DFT results

| Compound | Symmetry | Case | Method | Remark | Result | experimental value |
|---|---|---|---|---|---|---|
| Nb3Ag | P4/nmm | - | r2SCAN | - | density of states within about 0.2 eV of the Fermi energy 0.792 states/eV per atom | - |
| monoclinic Ir5Pt3Ni2 | Cm | Cm chemical order, 50% hetero-pairs | PBEsol | - | density of states within about 0.2 eV of the Fermi energy 1.318 states/eV per atom; energy per atom referenced to the Cm-ordered phase with 52% unlike pairs 3.017 meV per atom | - |
| tetragonal La4Pb2O | I4/mmm | - | LAK | doubtful: the average over energy may be far from the value at the Fermi level itself, and can even change the other way | density of states within about 0.2 eV of the Fermi energy 1.153 states/eV per atom | - |
| CsCl-type cadmium oxide | - | - | PBEsol | - | density of states within about 0.2 eV of the Fermi energy 0.293 states/eV per atom; mean Fermi speed 1.596 10⁵ m/s | - |
| rhombohedral Ta5Cr2 | R-3m | -0.75% equibiaxial strain in (0001) | WC | - | density of states within about 0.2 eV of the Fermi energy 1.085 states/eV per atom | - |
| monoclinic ordered Hf0.5Zr0.5Ag4 | C2/m | [100] axis strained uniaxially by +1.2% | r2SCAN+SOC | - | density of states within about 0.2 eV of the Fermi energy 0.417 states/eV per atom | - |
| cubic Pb2FeNbO6 | Fm-3m | - | PBEsol | not the ground state | density of states within about 0.2 eV of the Fermi energy 0.200 states/eV per atom; spin polarization near the Fermi level 12.48 %; maximum atom-resolved spin moment 3.895 Bohr magnetons | PbFe0.5Nb0.5O3 (alloy, rhombohedral perovskite, R3): ordered moment = 0.8 μB (polycrystal, for Fe, 77 K, neutron diffraction) |
| BaRh2Sn | P63/mmc | -1% biaxial strain in the (10-10) plane | r2SCAN+SOC | - | density of states within about 0.2 eV of the Fermi energy 0.646 states/eV per atom | - |
| tetragonal Ti2TaAl | P4/mmm | - | mBEEF | - | density of states within about 0.2 eV of the Fermi energy 0.983 states/eV per atom; mean Fermi speed 3.614 10⁵ m/s | - |
| Pd3S | Cmcm | - | BLYP | - | density of states within about 0.2 eV of the Fermi energy 0.386 states/eV per atom | - |
| hexagonal Zr4HgC2Bi | P-6m2 | - | LDA | - | density of states within about 0.2 eV of the Fermi energy 0.514 states/eV per atom | - |
| tetragonal PtCoCu6 | P4/mmm | - | PBEsol | - | density of states within about 0.2 eV of the Fermi energy 0.797 states/eV per atom; spin polarization near the Fermi level -57.01 %; maximum atom-resolved spin moment 1.413 Bohr magnetons | - |
| tetragonal Pd2CuSn | P4/mmm | at 4 GPa | HSE06 | - | density of states within about 0.2 eV of the Fermi energy 0.321 states/eV per atom; mean Fermi speed 8.577 10⁵ m/s | - |
| trigonal Co4NiCu5 | P3m1 | - | vdW-DF-C09 | - | density of states within about 0.2 eV of the Fermi energy 0.818 states/eV per atom; spin polarization near the Fermi level -57.56 %; maximum atom-resolved spin moment 1.573 Bohr magnetons | - |
| RhPd4Zn5 | P4/mmm | +3% uniaxial strain along [001] | PBEsol | - | density of states within about 0.2 eV of the Fermi energy 0.347 states/eV per atom; E_strain 4.551 meV per atom; uniaxial stress (+ tensile, − compressive) 2.108 GPa | - |
| trigonal Eu6Pt2Au | P-31m | - | r2SCAN | - | density of states within about 0.2 eV of the Fermi energy 2.398 states/eV per atom; spin polarization near the Fermi level 80.95 %; maximum atom-resolved spin moment 6.542 Bohr magnetons | - |
| HfNi4S4 | I-42m | - | r2SCAN | - | density of states within about 0.2 eV of the Fermi energy 0.836 states/eV per atom; VRH shear modulus G 28.95 GPa; polycrystalline Young's modulus (Hill) 79.84 GPa; stiffness matrix element C11 149.9 GPa; stiffness matrix element C12 82.40 GPa; stiffness matrix element C13 95.34 GPa | - |
| tetragonal Nb2CoZn | P4/mmm | - | PBEsol | - | density of states within about 0.2 eV of the Fermi energy 0.797 states/eV per atom; mean Fermi speed 3.066 10⁵ m/s; VRH shear modulus G 66.71 GPa; polycrystalline Young's modulus (Hill) 178.2 GPa; stiffness matrix element C11 279.0 GPa; stiffness matrix element C12 120.9 GPa | - |
| AlB2-type hafnium diboride | - | [1-100] axis strained uniaxially by +3% | TPSS | - | density of states within about 0.2 eV of the Fermi energy 0.108 states/eV per atom | - |
| hexagonal SrPd3Cu2 | P6/mmm | in the SrPd3Au2 lattice | PBEsol | - | density of states within about 0.2 eV of the Fermi energy 0.386 states/eV per atom | - |
| hexagonal Fe3Sn2Ge | P6/mmm | ferromagnetic alignment | r2SCAN+SOC | - | density of states within about 0.2 eV of the Fermi energy 0.528 states/eV per atom; maximum atom-resolved spin moment 2.385 Bohr magnetons; maximum magnitude of the site-projected orbital moment 0.046 Bohr magnetons | - |
| hexagonal LaYNi4Ga2 | P-6m2 | +1.2% equibiaxial strain in (0001) | PBEsol | - | density of states within about 0.2 eV of the Fermi energy 0.613 states/eV per atom; E_strain 3.061 meV per atom; average in-plane stress (tensile positive) 2.592 GPa | - |
| hexagonal CoMo2Ru3 | P-6m2 | - | r2SCAN | - | density of states within about 0.2 eV of the Fermi energy 0.925 states/eV per atom; spin polarization near the Fermi level -17.12 %; maximum atom-resolved spin moment 1.889 Bohr magnetons | - |
| ScP | Pm-3m | - | WC | - | density of states within about 0.2 eV of the Fermi energy 0.655 states/eV per atom | - |